compound & symmetry & theory & maximum PM-phase persistent d-shell moment [Bohr magnetons] & largest equal-time local magnetic moment of any d shell [Bohr magnetons] & m*/m_band \\
\hline
TaMoC2 & P2 & PBEsol+DMFT & 0.136 & 1.717 & 1.059 \\